Simulation summary

Crystal & Space group & Method & Result & experiment \\
\hline
GaAl$_5$As$_3$P$_3$ & Pmm2 & GGA-PBE & density 3.260 g/cm³; mean distance to the nearest neighbour 2.417 Å; lattice constant a 3.975 Å; lattice constant b 11.92 Å; lattice constant c 5.613 Å; mean distance from As to its 4 nearest neighbours 2.463 Å & - \\
Pd2Pt2GeSi3 & Pm & GGA-PBEsol & density 10.50 g/cm³; mean distance to the nearest neighbour 2.434 Å; lattice constant a 5.600 Å; lattice constant b 3.553 Å; lattice constant c 6.038 Å; β of the conventional cell 90.30 ° & - \\
IrNi$_2$Pt$_2$Al$_5$ & Cm & GGA-PBEsol & density 9.672 g/cm³; mean distance to the nearest neighbour 2.486 Å; lattice constant a 12.07 Å; lattice constant b 4.021 Å; lattice constant c 6.972 Å; β of the conventional cell 122.1 ° & - \\
chalcopyrite MgGeP$_2$ & - & r²SCAN & density 3.000 g/cm³; mean distance to the nearest neighbour 2.382 Å; lattice constant a 5.757 Å; lattice constant c 10.62 Å; mean distance from Ge to its 4 nearest neighbours 2.331 Å & MgGeP2 (sphalerite, F-43m): density = 2.92 g/cm³ (298 K, X-ray) \\
Ba$_2$Sr$_2$HfZr$_3$O$_{12}$ & P4mm & GGA-PBEsol & density 6.349 g/cm³; mean distance to the nearest neighbour 2.236 Å; lattice constant a 5.871 Å; lattice constant c 8.302 Å; mean distance from Hf to its 6 nearest neighbours 2.069 Å; mean distance from Zr to its 6 nearest neighbours 2.078 Å & - \\
TaNbW$_2$S$_8$ & P1 & PBE+D3(BJ) & density 6.976 g/cm³; mean distance to the nearest neighbour 2.420 Å; lattice constant a 6.188 Å; lattice constant b 6.463 Å; lattice constant c 6.473 Å; mean distance from Ta to its 6 nearest neighbours 2.448 Å & - \\
Hf$_3$ZrO$_8$ & I$\bar{4}$2m & GGA-PBEsol & density 9.504 g/cm³; mean distance to the nearest neighbour 2.063 Å; lattice constant a 5.051 Å; lattice constant c 10.34 Å; mean distance from Zr to its 4 nearest neighbours 2.071 Å; mean distance from Hf to its 4 nearest neighbours 2.062 Å & - \\
K$_2$AlInTe$_4$ & I$\bar{4}$2m & GGA-PBEsol & density 4.722 g/cm³; mean distance to the nearest neighbour 2.901 Å; lattice constant a 8.512 Å; lattice constant c 7.089 Å; mean distance from In to its 4 nearest neighbours 2.807 Å; mean distance from Al to its 4 nearest neighbours 2.662 Å & - \\
AlGa5N6 & P31m & GGA-PBEsol & density 5.669 g/cm³; mean distance to the nearest neighbour 1.923 Å; lattice constant a 5.490 Å; lattice constant c 5.157 Å; mean distance from Al to its 4 nearest neighbours 1.894 Å; mean distance from Ga to its 4 nearest neighbours 1.948 Å & - \\
Ba4TiSn3O12 & Im-3m & GGA-PBE & density 6.653 g/cm³; mean distance to the nearest neighbour 2.227 Å; lattice constant a 8.300 Å; mean distance from Ti to its 3 nearest neighbours 2.018 Å; mean distance from Sn to its 3 nearest neighbours 2.075 Å & - \\
Hf2GeSi3N8 & Cm & GGA-PBE & density 6.813 g/cm³; mean distance to the nearest neighbour 1.870 Å; lattice constant a 10.16 Å; lattice constant b 5.853 Å; lattice constant c 6.192 Å; β of the conventional cell 124.1 ° & - \\
Al6As2PSb3 & P31m & GGA-PBEsol & density 3.839 g/cm³; mean distance to the nearest neighbour 2.482 Å; lattice constant a 7.186 Å; lattice constant c 6.849 Å; mean distance from As to its 4 nearest neighbours 2.516 Å; mean distance from P to its 4 nearest neighbours 2.425 Å & - \\
Cu$_6$TeS$_2$Se$_3$ & P3m1 & GGA-PBEsol & density 5.953 g/cm³; mean distance to the nearest neighbour 2.336 Å; lattice constant a 3.884 Å; lattice constant c 17.29 Å; mean distance from S to its 4 nearest neighbours 2.323 Å; mean distance from Te to its 4 nearest neighbours 2.452 Å & - \\
ScAlN2 & P4/mmm & r²SCAN & density 4.146 g/cm³; mean distance to the nearest neighbour 2.153 Å; mean distance from Sc to its 6 nearest neighbours 2.155 Å; mean distance from Al to its 6 nearest neighbours 2.155 Å & - \\
BaSr$_3$Al$_2$Nb$_2$O$_{12}$ & I4mm & r²SCAN & density 5.639 g/cm³; mean distance to the nearest neighbour 2.094 Å; lattice constant a 5.590 Å; lattice constant c 15.68 Å; mean distance from Sr to its 12 nearest neighbours 2.788 Å; mean distance from Ba to its 12 nearest neighbours 2.813 Å & - \\
L12-ordered AgAu$_3$ & - & GGA-PBE & density 16.28 g/cm³; mean distance to the nearest neighbour 2.932 Å; lattice constant a 4.146 Å; mean distance from Au to its 12 nearest neighbours 2.932 Å; mean distance from Ag to its 12 nearest neighbours 2.932 Å & - \\